DFT results

At the r2SCAN level, an In atom (bonded to 6 O at 2.07 to 2.62 Å) in low-density a-InGaZnO4 model with ρ = 4.75 g·cm⁻³ (defect-free, quenched sample 5) (remark: such values missed their lab check, which had only other elements; a learned potential made the glass) shows a C_Q (e²qQ/h) of ¹¹⁵In of 358 MHz and a quadrupolar asymmetry of 0.49. According to RPBE on rescaled r2SCAN geometries, H_i diffusion in NV (space group P-6m2, #187) (remark: not checked against measurements) has a migration barrier for 3D diffusion without ZPE correction of 1.65 eV and a 3D diffusion barrier with r2SCAN zero-point correction of 1.67 eV. At the HSE06 level, the carbon interstitial (C_i) in the vicinity of the SiO2–4H-SiC(11-20) interface (0.9 Å into the 4H-SiC from interface 1, bonded to 1 C + 2 Si at charge +2, bonded to 1 C + 3 Si at charge -2) (remark: one site in one model; one charge is only metastable; the defect moves or rebonds away from this site; this method missed its lab check) shows an ε_vert(+2 → +1) − E_VBM of 4H-SiC of 0.46 eV, an ionic relaxation energy in charge state +1 after a vertical transition from charge state +2 of 0.52 eV, an ε_vert(+1 → +2) − E_VBM of 4H-SiC of -0.21 eV, an ionic relaxation energy in charge state +2 after a vertical transition from charge state +1 of 0.15 eV and a mass-weighted distortion ΔQ (+2/+1) of 2.0 amu^½ Å. At the PBEsol ΔSCF on r2SCAN+rVV10 geometries level, a C atom (in C12H31N4W; bonded to N and 3 C; one of 2 alike) of reacted W(NtBu)2(NMe2)2 (turned into C12H31N4W (with H from the slab, on O)) on a-Al2O3 (7.2 OH/nm²) (coverage 0.45 per nm²) (remark: not checked against measurements; one small patch, and a learned potential made the glass; the surface is metastable, as it has a lower form; other products may be lower) shows a core-level C 1s binding-energy shift (relative to C bonded to N and 3 C in gaseous W(NtBu)2(NMe2)2) of 0.33 eV. According to ωB97M-V//ωB97X-D3(BJ), the bimolecular gas-phase addition step BH3 + MoO2Br2 → MoH(O)(BH2O)Br2 has a ratio of the Eckart tunneling-corrected to the uncorrected rate constant for the highest TS at 100 °C of 1, a ratio of the Eckart tunneling-corrected to the uncorrected rate constant for the highest TS at 200 °C of 1, a ratio of the Eckart tunneling-corrected to the uncorrected rate constant for the highest TS at 300 °C of 1 and a ratio of the Eckart tunneling-corrected to the uncorrected rate constant for the highest TS at 400 °C of 1. According to r2SCAN, a H interstitial paired with a H interstitial in HfO2 (space group Pca21, #29) (charge 0, C1 symmetry, local vibrational mode: the 2nd highest of 4, a rattling of H2 mixed with its rotation, which is far from harmonic) has an E_kin(atom)/E_kin(mode) for the other of the two H atoms in the defect of 0.81 and a KE(H)/KE(mode) for one of the defect's two H atoms of 0.15. At the RPBE//rev-vdW-DF2 level, the reaction cyclo[C(CH)CHCHCHCH]* → cyclo[C(C)CHCHCHCH]* + H* on Rh(211) (remark: not checked against measurements) shows a reaction energy with each species adsorbed separately of -0.40 eV. At the transition-state theory on r2SCAN+rVV10 level, the reaction Si-H + H2 → Si-H + H2 of one molecule with one Si-H bond in hydrogenated amorphous silicon, with 10% H (modelled as H12Si108) (at one 1.49 Å bond picked for a low transition state, with the attacked Si bonded to 2 H and 2 Si, and the leaving H to 1 Si) (remark: not checked against measurements; a learned potential made the glass; other bonds change too; the highest of 2 saddles; rough, as the saddle's unstable mode wasn't resolved; a higher saddle may lie on the way; no tunnelling or back reaction) shows a log10 of the attempt frequency in s⁻¹ at 25 °C, including the zero-point energy factor of 9.6, a log₁₀ of the elementary-step rate constant in s⁻¹ once the molecule has reached the bond, at 400 °C of -5.7, a log10 of the attempt frequency in s⁻¹ at 400 °C, including the zero-point energy factor of 9.4, a log₁₀ of the elementary-step rate constant in s⁻¹ once the molecule has reached the bond, at 900 °C of 0.6 and a log10 of the attempt frequency in s⁻¹ at 900 °C, including the zero-point energy factor of 9.3. According to DD-RSH-CAM, Er on the Al site in 2H-AlN (remark: 4f levels left out) has an ε(+/0) − Ev of 0.74 eV and an Ec − ε(+/0) of 5.66 eV. At the r2SCAN+rVV10 level, (Ca, Ta) co-doped anatase TiO2 (1 Ca_Ti + 2 Ta_Ti in 8 f.u.) (lowest arrangement found, stress-free, space group P1, the ideal anatase cell's axes a ≤ b) (remark: not checked against measurements) shows a cell parameter a of 3.781 Å, a unit-cell edge length b of 3.857 Å, a c-axis length of 10.257 Å, a formula-unit volume of 37.39 Å³ and a maximum deviation of the cell angles from 90° of 0.3 degrees. According to r2SCAN+rVV10//rev-vdW-DF2, RuCl2(CO)* dissociation to RuCl(CO)* + Cl* over the Ru/Si-terminated CsCl-type RuSi(110) slab (remark: the same calculation in rev-vdW-DF2 missed its lab check; the saddle has no imaginary mode on a rigid slab) has an energy barrier for the surface reaction from the adsorbed initial state of 0.25 eV. According to transition-state theory on r2SCAN+rVV10, the reaction BuSH → SH* + C4H9* (BuSH = butanethiol) on bare Cu(111) (0.88 nm² cell, gas at 10 Pa) (remark: this method missed its lab check on sticking probabilities; the product can fall back, so it assumes a further step that takes 1 s; with estimated vibrations) has a log10 of the site-normalized net reaction rate in s⁻¹ at 150 °C, with competing channels neglected of 1.5, a log10 of the site-normalized net reaction rate in s⁻¹ at 250 °C, with competing channels neglected of -0.9, a log10 of the site-normalized net reaction rate in s⁻¹ at 350 °C, with competing channels neglected of -3.0 and a log10 of the site-normalized net reaction rate in s⁻¹ at 450 °C, with competing channels neglected of -4.4. According to rev-vdW-DF2//r2SCAN+rVV10, clean anatase TiO2(101) with adsorbed SiCl4 (coverage 0.86 per nm², intact) (remark: not checked against measurements; at best metastable, as a reacted form is lower in r2SCAN+rVV10) has an adsorption energy E_ads (negative = exothermic) of -0.51 eV. At the optB88-vdW//rev-vdW-DF2 level, CHCHO adsorbed on Mo(321) (remark: the same calculation in rev-vdW-DF2 missed its lab check) shows a ΔEf (vs. CH4(g), H2O(g), H2(g)) of 0.65 eV. At the ωB97M-V/SMD//B3LYP-D4 level, the aqueous cleavage of the Si-H bond of SiH(SiH3)2-H (a cluster model of silicon) by acid hydrolysis with H3O⁺ (3 further explicit waters, etchant at 1 mol/L, direct path with no adduct) (remark: this method missed its lab check; probably too high, as the hydronium must stay beside the bond) shows a ΔE_elec of the reactant complex vs. separated reactants of -19.0 kJ mol⁻¹, an electronic energy of the transition state relative to the separated reactants (Si-O forms, Si-H breaks and 2 H transfers) of 80.5 kJ/mol and a relative electronic energy of the product complex (separated reactants set to zero) of -34.4 kJ mol⁻¹. At the r2SCAN level, La-substituted wurtzite AlN (33.3% cation-site substitution) ((0001) film at 0% biaxial strain, one quasi-random Al32La16N48 cell) (remark: the same calculation in r2SCAN+rVV10 missed its lab check) shows a kt² of 3.0 %. At the r2SCAN+rVV10 level, a surface Y atom (bonded to 6 O; 1.0 Å below the surface's top heavy atom; one of 4 alike) of bare bixbyite Y2O3(111) shows a d_min(Y–O) of 2.20 Å and a max. Y-O bond distance of 2.41 Å. At the rev-vdW-DF2 level, the reaction H2* → 2 H* on Al-terminated θ-CuAl2(001) shows a H–H distance at the transition state (breaking bond) of 1.10 Å, a modulus of the imaginary harmonic frequency of the transition structure on a rigid slab of 1135 cm-1, a q_Bader(ads) at the TS of -0.93 e and a ZPVE correction to the forward barrier height of -0.05 eV. At the r2SCAN+rVV10 level, the reaction Si-O + HF → Si-F + H-O of one molecule with one Si-O bond in amorphous Si4O5N2 (at one 1.64 Å bond picked for a low transition state, with the attacked Si bonded to 3 O and 1 N, and the leaving O to 2 Si at an angle of 94° to the bond, before the molecule comes) (remark: a learned potential made the glass) shows a Bader charge on the attacked Si atom of 3.21 e and a net Bader charge on the departing O of -1.61 e. According to detailed balance with unit sticking on RPBE//rev-vdW-DF2, AlBrI2/Al3Ti(110) (Al-terminated) (remark: the same calculation in rev-vdW-DF2 missed its lab check on binding energies) has a log10 of the desorption rate constant in s⁻¹ at 200 °C of 4.0, a log10 of the desorption rate constant in s⁻¹ at 300 °C of 6.3 and a log10 of the desorption rate constant in s⁻¹ at 400 °C of 7.9. According to PW6B95-D3(BJ)//ωB97X-D3(BJ), the vapor-phase ligand metathesis of Nb(CH3O)5 with Al(CH3)3 giving Nb(CH3O)4(CH3) and Al(CH3O)(CH3)2 (remark: not checked against measurements) has a reaction enthalpy ΔHr (298 K) of -7.9 kJ mol⁻¹. According to ωB97M-V//r2SCAN+rVV10, the reaction O-H* + SnCl4 → O-SnCl3* + HCl on a-Si2N2O with NH2, OH and NH surface densities of 1.7, 3.4 and 3.4 nm⁻² (1.18 nm² cell) (remark: r2SCAN+rVV10 missed its lab check on barriers; its edge-sharing tetrahedra may be unusually reactive; one patch of a glass that a learned potential made; the slab has a lower form) has an activation barrier relative to the adsorbed state of 1.05 eV and an apparent barrier (transition state vs. separated reactants) of -0.27 eV. At the HSE06 level, a Cl interstitial in ordered Sc0.125Al0.875N (space group Cm, #8) (an ordered alloy) (remark: a lower state may be missing; not converged with the cell's size; the host's gap may be too narrow; this method missed its lab check) shows an ε(0/-) − Ev of 2.89 eV and an Ec − ε(0/-) of 2.49 eV. At the optB88-vdW//r2SCAN+rVV10 level, the reaction Ru(chd)(CO)3 → Ru(chd)(CO)2* + CO (Ru(chd)(CO)3 = tricarbonyl(1,3-cyclohexadiene)ruthenium) at a full inhibitor layer of (dimethylamino)trimethylsilane (bound by SiMe3(NMe2) + H* → SiC3H9* + C2H7N; 0.7 per nm²) on methylated amorphous SiO2 as a model for SiOCH, with 2.8 Si–CH3 nm⁻² and 1.4 OH nm⁻² (1.45 nm² cell) (remark: not checked against measurements; a product has no bond to the surface, and might desorb; one patch of a glass that a learned potential made; the slab may have a lower form) shows a reaction energy before product desorption, relative to the separated reactants of 0.79 eV and a reaction energy from the separated reactants to the separated products of 1.08 eV.